Within DFT-PBEsol, chalcopyrite AlAgS2 [I-42d] (+2.4% biaxial strain in the (001) plane, other dimensions held) is found to have a lowest optical phonon at the zone centre (negative if imaginary) of 40.27 cm⁻¹.

Sn3Ti2S7Se3 [P3m1] (+1.5% uniaxial strain along [11-20], other dimensions held) was studied in PET-OMAD-S+D3(BJ) (machine-learned potential), where its lowest optical phonon at the zone centre (negative if imaginary) equals 19.88 cm⁻¹.